Relaxed structures from a DFT study of these cases:
- tetrakis(dimethylamido)hafnium adsorbed on Ru(0001), with a full layer of H in fcc hollows
- the reaction Hf(NMe2)4 → HfC8H24N4(H)* (in which its N bonds to the surface's H, with what it took from the surface in brackets; Hf(NMe2)4 = tetrakis(dimethylamido)hafnium) on Ru(0001), with a full layer of H in fcc hollows
- the reaction Hf(NMe2)4 → Hf(NMe2)3* + NMe2* (Hf(NMe2)4 = tetrakis(dimethylamido)hafnium) on Ru(0001), with a full layer of H in fcc hollows
- the reaction Hf(NMe2)4 → C8H23HfN4* + H* (by C-H scission; Hf(NMe2)4 = tetrakis(dimethylamido)hafnium) on Ru(0001), with a full layer of H in fcc hollows

They can include metastable forms and reference structures, such as a clean host or a free molecule. Learned potentials proposed many of the starting structures, and made any amorphous part.

A slab (C8H40HfN4Ru64, net moment 0.8 μB), relaxed in r2SCAN+rVV10 with the first 32 atoms held:
117
Lattice="10.788 0 0 -5.394 9.3427 0 0 0 30" pbc="T T F"
Ru 0 1.557 6
Ru 2.697 1.557 6
Ru 5.394 1.557 6
Ru 8.091 1.557 6
Ru -1.348 3.893 6
Ru 1.348 3.893 6
Ru 4.045 3.893 6
Ru 6.743 3.893 6
Ru -2.697 6.228 6
Ru 0 6.228 6
Ru 2.697 6.228 6
Ru 5.394 6.228 6
Ru -4.045 8.564 6
Ru -1.348 8.564 6
Ru 1.348 8.564 6
Ru 4.045 8.564 6
Ru 1.348 0.779 8.126
Ru 4.045 0.779 8.126
Ru 6.743 0.779 8.126
Ru 9.44 0.779 8.126
Ru 0 3.114 8.126
Ru 2.697 3.114 8.126
Ru 5.394 3.114 8.126
Ru 8.091 3.114 8.126
Ru -1.348 5.45 8.126
Ru 1.348 5.45 8.126
Ru 4.045 5.45 8.126
Ru 6.743 5.45 8.126
Ru -2.697 7.786 8.126
Ru 0 7.786 8.126
Ru 2.697 7.786 8.126
Ru 5.394 7.786 8.126
Ru 0.015 1.551 10.239
Ru 2.674 1.553 10.24
Ru 5.393 1.558 10.226
Ru 8.09 1.558 10.228
Ru -1.353 3.896 10.228
Ru 1.347 3.89 10.246
Ru 4.041 3.895 10.234
Ru 6.741 3.894 10.229
Ru -2.7 6.23 10.221
Ru -0.001 6.23 10.228
Ru 2.694 6.23 10.229
Ru 5.388 6.233 10.228
Ru -4.049 8.588 10.248
Ru -1.357 8.568 10.235
Ru 1.348 8.562 10.23
Ru 4.049 8.566 10.238
Ru 4.068 0.79 12.319
Ru 6.743 0.792 12.331
Ru 9.423 0.787 12.323
Ru -0.001 3.112 12.335
Ru 2.688 3.103 12.339
Ru 5.401 3.109 12.331
Ru 8.082 3.116 12.334
Ru -1.357 5.448 12.334
Ru 6.747 5.445 12.326
Ru -2.693 7.759 12.325
Ru -0.016 7.791 12.332
Ru 5.404 7.786 12.33
Ru 4.053 5.442 12.354
Ru 1.34 5.452 12.355
Ru 2.691 7.78 12.387
Ru 1.357 0.774 12.801
H -0.028 4.681 13.345
H -2.55 9.25 13.307
H -1.354 2.345 13.361
H 4.026 2.335 13.378
H 6.746 2.338 13.386
H 1.331 2.583 13.411
H 2.697 4.671 13.385
H 5.401 4.661 13.357
H 8.09 4.668 13.379
H -4.043 7.03 13.377
H -1.344 7.007 13.377
H 4.039 7.037 13.395
H 1.347 7.074 13.401
H -0.009 9.34 13.36
H 2.703 9.315 13.365
H 5.237 9.255 13.356
N 1.391 0.782 14.812
H -0.565 1.466 15.118
Hf 2.708 6.351 15.145
H 3.461 0.699 15.158
H 1.26 9.09 15.214
H 6.301 5.508 15.348
H -0.188 3.772 15.425
H 1.537 3.445 15.504
H 5.113 3.397 15.515
C 2.524 0.342 15.592
C 0.174 0.814 15.584
H -1.035 5.955 15.612
H -2.81 8.583 15.633
H 5.467 7.02 15.706
H 5.105 9.16 15.658
N 1.001 5.464 15.8
C 0.742 4.051 15.942
N 4.267 5.291 15.88
H 7.855 0.761 16.009
C 5.545 5.969 16.002
H 3.449 3.366 16.114
H 0.009 7.306 16.075
C 1.868 9.182 16.116
C 4.403 3.886 16.199
C -0.155 6.236 16.212
N 2.72 8.024 16.305
H 2.444 0.715 16.62
H 0.375 1.171 16.601
H 0.631 3.773 17.002
H 5.918 5.931 17.036
H 1.192 9.32 16.973
H 4.778 3.752 17.224
H -0.397 6.057 17.269
C 3.394 8.105 17.588
H 4.05 7.25 17.746
H 3.995 9.022 17.671
H 2.664 8.124 18.41

A slab (C8H40HfN4Ru64), relaxed in r2SCAN+rVV10 with the first 32 atoms held:
117
Lattice="10.788 0 0 -5.394 9.3427 0 0 0 30" pbc="T T F"
Ru 0 1.557 6
Ru 2.697 1.557 6
Ru 5.394 1.557 6
Ru 8.091 1.557 6
Ru -1.348 3.893 6
Ru 1.349 3.893 6
Ru 4.046 3.893 6
Ru 6.743 3.893 6
Ru -2.697 6.229 6
Ru 0 6.229 6
Ru 2.697 6.229 6
Ru 5.394 6.229 6
Ru -4.045 8.564 6
Ru -1.348 8.564 6
Ru 1.349 8.564 6
Ru 4.046 8.564 6
Ru 1.349 0.779 8.126
Ru 4.045 0.779 8.126
Ru 6.743 0.779 8.126
Ru 9.44 0.779 8.126
Ru 0 3.114 8.126
Ru 2.697 3.114 8.126
Ru 5.394 3.114 8.126
Ru 8.091 3.114 8.126
Ru -1.348 5.45 8.126
Ru 1.349 5.45 8.126
Ru 4.046 5.45 8.126
Ru 6.743 5.45 8.126
Ru -2.697 7.786 8.126
Ru 0 7.786 8.126
Ru 2.697 7.786 8.126
Ru 5.394 7.786 8.126
Ru -0.001 1.557 10.231
Ru 2.694 1.554 10.235
Ru 5.389 1.557 10.231
Ru 8.09 1.558 10.23
Ru -1.353 3.899 10.234
Ru 1.346 3.896 10.232
Ru 4.041 3.895 10.23
Ru 6.741 3.898 10.231
Ru -2.699 6.235 10.242
Ru -0.009 6.232 10.235
Ru 2.694 6.23 10.23
Ru 5.395 6.233 10.234
Ru -4.045 8.562 10.246
Ru -1.353 8.564 10.239
Ru 1.341 8.564 10.231
Ru 4.046 8.566 10.231
Ru 1.337 0.806 12.339
Ru 4.051 0.801 12.33
Ru 6.741 0.782 12.334
Ru 9.434 0.784 12.338
Ru -0.005 3.115 12.336
Ru 2.694 3.119 12.342
Ru 5.392 3.116 12.336
Ru 8.088 3.115 12.338
Ru -1.34 5.439 12.341
Ru 4.038 5.447 12.337
Ru 6.729 5.432 12.334
Ru 1.347 5.452 12.34
Ru 0.017 7.785 12.338
Ru 2.689 7.789 12.336
Ru 5.373 7.786 12.349
Ru -2.693 7.791 12.518
H 2.692 0.1 13.347
H 6.678 6.962 13.336
H 8.091 0.006 13.378
H 1.343 2.35 13.385
H 6.737 2.33 13.374
H 9.429 2.335 13.38
H 4.044 2.35 13.375
H 0.007 4.67 13.366
H 2.695 4.673 13.382
H 5.387 4.669 13.383
H 8.08 4.673 13.363
H -1.272 6.969 13.359
H 1.356 7.008 13.379
H 4.012 6.998 13.36
H -5.39 9.342 13.371
H 0 9.337 13.356
H -2.741 7.868 14.169
H 5.13 0.94 15.306
H 5.527 6.449 15.332
H 1.331 0.819 15.409
H 7.691 3.519 15.399
H -0.671 3.822 15.464
H 4.452 7.956 15.535
H 1.434 8.559 15.511
C 5.441 7.502 15.579
H 3.508 0.647 15.9
H 6.632 4.781 16.005
N -4.318 8.165 15.963
C 4.566 0.441 16.105
N -2.101 5.256 16.056
H 0.006 5.31 16.102
N -0.563 8.357 16.133
C 0.895 0.243 16.233
C 7.604 4.304 16.163
C -0.818 4.602 16.224
Hf -2.251 7.267 16.172
H -0.165 0.501 16.299
H 1.054 7.021 16.289
C 0.846 8.091 16.312
H 4.822 0.926 17.059
H 1.404 0.502 17.163
H 7.587 3.818 17.152
H -0.728 4.136 17.218
H 1.206 8.49 17.274
H 6.601 6.123 18.059
N -2.599 7.504 18.177
H -1.066 8.829 18.698
C -3.701 6.787 18.78
C -1.932 8.342 19.144
H 6.313 7.47 19.168
H -2.599 9.125 19.544
H -3.366 6.162 19.621
H -1.584 7.756 20.008

A slab (C8H40HfN4Ru64), relaxed in r2SCAN+rVV10 with the first 32 atoms held:
117
Lattice="10.788 0 0 -5.394 9.3427 0 0 0 30" pbc="T T F"
Ru 0 1.557 6
Ru 2.697 1.557 6
Ru 5.394 1.557 6
Ru 8.091 1.557 6
Ru -1.348 3.893 6
Ru 1.348 3.893 6
Ru 4.045 3.893 6
Ru 6.743 3.893 6
Ru -2.697 6.228 6
Ru 0 6.228 6
Ru 2.697 6.228 6
Ru 5.394 6.228 6
Ru -4.045 8.564 6
Ru -1.348 8.564 6
Ru 1.348 8.564 6
Ru 4.045 8.564 6
Ru 1.348 0.779 8.126
Ru 4.045 0.779 8.126
Ru 6.743 0.779 8.126
Ru 9.44 0.779 8.126
Ru 0 3.114 8.126
Ru 2.697 3.114 8.126
Ru 5.394 3.114 8.126
Ru 8.091 3.114 8.126
Ru -1.348 5.45 8.126
Ru 1.348 5.45 8.126
Ru 4.045 5.45 8.126
Ru 6.743 5.45 8.126
Ru -2.697 7.786 8.126
Ru 0 7.786 8.126
Ru 2.697 7.786 8.126
Ru 5.394 7.786 8.126
Ru -0.001 1.557 10.231
Ru 2.694 1.554 10.235
Ru 5.389 1.557 10.232
Ru 8.089 1.558 10.23
Ru -1.353 3.899 10.233
Ru 1.346 3.896 10.232
Ru 4.042 3.895 10.23
Ru 6.741 3.898 10.232
Ru -2.699 6.236 10.241
Ru -0.009 6.233 10.233
Ru 2.694 6.231 10.23
Ru 5.396 6.232 10.234
Ru -4.045 8.563 10.245
Ru -1.354 8.565 10.239
Ru 1.341 8.564 10.231
Ru 4.045 8.566 10.23
Ru 1.339 0.807 12.339
Ru 4.05 0.801 12.332
Ru 6.742 0.782 12.335
Ru 9.434 0.784 12.338
Ru -0.005 3.115 12.336
Ru 2.695 3.119 12.341
Ru 5.392 3.117 12.339
Ru 8.088 3.116 12.337
Ru -1.34 5.44 12.337
Ru 4.038 5.447 12.337
Ru 6.73 5.432 12.335
Ru 1.347 5.453 12.339
Ru 0.016 7.784 12.337
Ru 2.688 7.79 12.337
Ru 5.373 7.787 12.347
Ru -2.694 7.791 12.522
H 6.678 6.966 13.337
H 0.002 0.002 13.365
H 8.092 0.004 13.381
H 2.692 0.097 13.352
H 6.738 2.33 13.375
H 9.431 2.332 13.38
H 1.342 2.352 13.383
H 4.047 2.351 13.378
H 0.008 4.671 13.364
H 2.695 4.674 13.381
H 5.386 4.673 13.384
H 8.087 4.675 13.37
H -1.276 6.967 13.362
H 1.357 7.008 13.378
H 4.012 6.998 13.355
H -0.001 9.335 13.356
H -2.735 7.856 14.173
H 5.024 0.869 15.301
H 5.503 6.522 15.326
H 1.298 0.909 15.405
H -0.957 3.873 15.399
H 7.4 3.569 15.477
H 4.402 8.017 15.485
H 1.365 8.494 15.507
C 5.396 7.578 15.554
H 3.444 0.59 16.01
H -0.247 5.362 15.991
N -4.379 8.259 15.953
C 4.515 0.385 16.144
N -2.351 5.285 16.122
C 0.817 0.336 16.206
H -0.245 0.594 16.211
C -1.051 4.643 16.177
H 6.388 4.798 16.23
Hf -2.359 7.299 16.234
N -0.618 8.3 16.181
C 7.371 4.322 16.279
H 0.995 6.954 16.29
C 0.794 8.026 16.321
H 4.831 0.886 17.072
H 1.274 0.6 17.161
H 7.443 3.793 17.242
H -0.872 4.172 17.156
H 1.181 8.42 17.273
H 6.418 6.276 18.11
N -2.728 7.592 18.226
H -1.14 8.851 18.748
C -3.869 6.934 18.825
H 6.17 7.658 19.185
C -2.036 8.414 19.188
H -2.67 9.235 19.563
H -3.574 6.314 19.684
H -1.729 7.827 20.068

A slab (C8H40HfN4Ru64), relaxed in r2SCAN+rVV10 with the first 32 atoms held:
117
Lattice="10.788 0 0 -5.394 9.3427 0 0 0 30" pbc="T T F"
Ru 0 1.557 6
Ru 2.697 1.557 6
Ru 5.394 1.557 6
Ru 8.091 1.557 6
Ru -1.348 3.893 6
Ru 1.349 3.893 6
Ru 4.046 3.893 6
Ru 6.743 3.893 6
Ru -2.697 6.229 6
Ru 0 6.229 6
Ru 2.697 6.229 6
Ru 5.394 6.229 6
Ru -4.045 8.564 6
Ru -1.348 8.564 6
Ru 1.349 8.564 6
Ru 4.046 8.564 6
Ru 1.349 0.779 8.126
Ru 4.045 0.779 8.126
Ru 6.743 0.779 8.126
Ru 9.44 0.779 8.126
Ru 0 3.114 8.126
Ru 2.697 3.114 8.126
Ru 5.394 3.114 8.126
Ru 8.091 3.114 8.126
Ru -1.348 5.45 8.126
Ru 1.349 5.45 8.126
Ru 4.046 5.45 8.126
Ru 6.743 5.45 8.126
Ru -2.697 7.786 8.126
Ru 0 7.786 8.126
Ru 2.697 7.786 8.126
Ru 5.394 7.786 8.126
Ru -0.004 1.563 10.239
Ru 2.693 1.559 10.233
Ru 5.391 1.559 10.23
Ru 8.088 1.559 10.232
Ru -1.349 3.896 10.242
Ru 1.343 3.896 10.24
Ru 4.042 3.895 10.231
Ru 6.739 3.895 10.233
Ru -2.698 6.229 10.239
Ru -0.004 6.228 10.241
Ru 2.691 6.228 10.237
Ru 5.39 6.231 10.231
Ru -4.049 8.565 10.23
Ru -1.352 8.566 10.231
Ru 1.345 8.565 10.233
Ru 4.044 8.566 10.231
Ru 1.348 0.776 12.338
Ru 4.044 0.779 12.341
Ru 6.741 0.781 12.342
Ru 9.435 0.777 12.342
Ru 2.699 3.115 12.34
Ru 5.391 3.116 12.341
Ru 8.085 3.112 12.34
Ru 4.045 5.45 12.342
Ru 6.736 5.451 12.337
Ru -2.699 7.79 12.343
Ru -0.006 7.79 12.341
Ru 2.698 7.789 12.336
Ru 5.391 7.787 12.34
Ru -0.002 3.116 12.365
Ru 1.345 5.449 12.359
Ru -1.351 5.453 12.365
H 1.364 2.332 13.348
H 8.084 4.655 13.348
H 1.334 7.016 13.348
H 2.703 0.002 13.377
H 5.394 0.002 13.38
H 8.081 0.011 13.375
H 4.042 2.336 13.379
H 6.738 2.337 13.381
H 9.418 2.335 13.363
H 0.003 4.68 13.397
H 2.701 4.663 13.371
H 5.384 4.663 13.376
H -4.045 7.018 13.371
H -1.348 7.028 13.373
H 4.054 7.002 13.372
H 5.388 9.341 13.373
H 1.251 0.959 15.339
H 6.893 5.563 15.28
H 2.673 7.625 15.265
H 9.658 1.155 15.352
H 3.592 5.318 15.427
H -2.4 7.534 15.465
H 2.271 2.364 15.609
H 7.537 3.956 15.581
H 0.974 7.903 15.629
N 0.207 2.71 15.87
C 7.572 4.989 15.93
N -1.877 5.523 15.887
C 1.371 1.858 15.963
N 1.638 5.935 15.983
C 1.862 7.361 15.959
C -0.992 1.932 16.12
H 8.898 2.557 16.094
Hf 0.001 4.741 16.191
C -1.886 6.933 16.231
C 2.877 5.23 16.259
H -0.867 7.33 16.312
H 2.699 4.161 16.423
H 7.154 5.032 16.949
H 1.54 1.517 16.997
H 2.153 7.735 16.954
H 9.833 1.429 17.099
H 3.367 5.618 17.165
H -2.383 7.109 17.197
H -1.791 3.631 18.234
N -0.029 4.788 18.233
H 1.633 6.001 18.627
C -1.088 4.093 18.933
C 0.867 5.438 19.159
H -0.698 3.296 19.583
H -1.668 4.779 19.571
H 1.372 4.713 19.818
H 0.327 6.139 19.814

A slab (C8H40HfN4Ru64), relaxed in r2SCAN+rVV10 with the first 32 atoms held:
117
Lattice="10.788 0 0 -5.394 9.3427 0 0 0 30" pbc="T T F"
Ru 0 1.557 6
Ru 2.697 1.557 6
Ru 5.394 1.557 6
Ru 8.091 1.557 6
Ru -1.348 3.893 6
Ru 1.348 3.893 6
Ru 4.045 3.893 6
Ru 6.743 3.893 6
Ru -2.697 6.228 6
Ru 0 6.228 6
Ru 2.697 6.228 6
Ru 5.394 6.228 6
Ru -4.045 8.564 6
Ru -1.348 8.564 6
Ru 1.348 8.564 6
Ru 4.045 8.564 6
Ru 1.348 0.779 8.126
Ru 4.045 0.779 8.126
Ru 6.743 0.779 8.126
Ru 9.44 0.779 8.126
Ru 0 3.114 8.126
Ru 2.697 3.114 8.126
Ru 5.394 3.114 8.126
Ru 8.091 3.114 8.126
Ru -1.348 5.45 8.126
Ru 1.348 5.45 8.126
Ru 4.045 5.45 8.126
Ru 6.743 5.45 8.126
Ru -2.697 7.786 8.126
Ru 0 7.786 8.126
Ru 2.697 7.786 8.126
Ru 5.394 7.786 8.126
Ru -0.002 1.558 10.238
Ru 2.692 1.56 10.235
Ru 5.391 1.558 10.234
Ru -1.352 3.896 10.238
Ru 1.346 3.897 10.232
Ru 4.041 3.896 10.232
Ru 6.738 3.896 10.233
Ru -2.701 6.231 10.232
Ru -0.002 6.23 10.237
Ru 2.695 6.231 10.236
Ru 5.389 6.233 10.244
Ru -4.054 8.566 10.231
Ru -1.351 8.567 10.229
Ru 1.346 8.566 10.234
Ru 4.042 8.567 10.237
Ru 8.089 1.555 10.251
Ru 1.359 0.771 12.33
Ru 4.028 0.767 12.315
Ru 6.735 0.781 12.349
Ru -0.004 3.121 12.333
Ru 2.694 3.107 12.346
Ru 5.396 3.113 12.34
Ru 8.086 3.123 12.343
Ru 4.035 5.449 12.342
Ru 6.749 5.445 12.342
Ru -1.358 5.45 12.345
Ru 1.348 5.451 12.346
Ru -2.697 7.806 12.309
Ru -0.017 7.8 12.346
Ru 2.691 7.788 12.346
Ru 9.435 0.782 12.351
Ru 5.408 7.804 12.369
H 1.375 2.304 13.377
H 4.034 2.328 13.363
H 6.725 2.333 13.379
H 9.428 2.344 13.352
H -2.697 4.685 13.4
H 0.001 4.699 13.37
H 2.686 4.663 13.388
H 5.397 4.662 13.356
H -4.041 7.016 13.372
H -1.355 7.024 13.364
H 1.337 7.01 13.373
H 4.039 7.008 13.36
H -5.325 9.337 13.446
H -0.033 9.339 13.391
H 2.686 9.338 13.387
H 2.581 0.032 14.508
H -0.393 3.386 15.158
H 4.503 5.466 15.257
H 8.132 2.636 15.406
N 2.458 0.009 15.543
H 2.909 2.068 15.567
H 6.156 5.953 15.597
H 2.645 7.145 15.585
H -2.878 7.235 15.595
H -1.298 8.01 15.671
H 7.795 0.958 15.78
H 4.283 1.018 15.915
C 5.127 6.048 15.949
N 9.82 1.513 15.955
H 0.894 2.519 15.981
C -0.183 2.73 16.014
N 4.704 7.424 15.995
C -2.334 8.085 16.013
Hf -5.187 9.216 15.987
C 3.211 1.158 16.085
C 8.409 1.81 16.074
C 3.306 7.534 16.373
H 3.024 8.578 16.548
H -0.379 3.299 16.936
H 5.047 5.579 16.942
H 8.148 2.104 17.102
H -2.374 8.055 17.101
H 3.013 1.243 17.154
H 3.104 6.986 17.304
N -4.724 9.214 17.98
H 6.268 7.12 18.119
H 0.569 1.952 18.304
C -4.517 8.006 18.754
C 0.706 1.024 18.856
H -3.556 8.033 19.292
H 1.665 1.091 19.393
H 5.486 7.877 19.515
H -0.083 0.971 19.622
